Simulation summary

[harmonic transition-state theory on rev-vdW-DF2] the reaction B2* → 2 B* on Si-terminated tetragonal MoSi2(112) (remark: this method missed its lab check on barriers; the surface itself rearranges; an adsorbed atom has sunk below the surface; the barrier may be far too high, as the path may not begin at the reactant's lowest pose; only an estimate, as no saddle converged): log10 of the backward rate constant in s⁻¹ (300 °C, per site at unit coverages) = 3.9
[HSE06 on r²SCAN geometries] low-density a-InGaZnO₄ model with ρ = 5.53 g·cm⁻³, Ga atom (bonded to 4 O; 3.61 Å from the defect) at an O vacancy (charge +2; the missing O was bonded to 1 Ga and 3 Zn; nearest metals Ga at 2.3 Å, Zn at 2.6 Å, Zn at 3.1 Å, Zn at 3.5 Å and Ga at 3.6 Å) (remark: such values missed their lab check; a learned potential made the glass): quadrupole coupling C_Q of ⁷¹Ga = -23.2 MHz